At the DD-RSH-CAM level, Pd on Zr's site in monoclinic ZrO2 [P21/c] shows a r_min(Pd–O), charge state q = 0 of 1.91 Å, a displacement of Pd from the lattice site in charge state 0 of 0.31 Å, a r_min(Pd–O), charge state q = -1 of 1.96 Å, a displacement of Pd from the lattice site in charge state -1 of 0.32 Å, a r_min(Pd–O), charge state q = -2 of 1.96 Å and a displacement of Pd from the lattice site in charge state -2 of 0.80 Å.
According to HSE06, interstitial Pd in alpha-Al2O3 [R-3c] (remark: the guest may have taken a host atom's site) has a r_min(Pd–O), charge state q = +4 of 1.93 Å and a r_min(Pd–O), charge state q = +3 of 1.95 Å.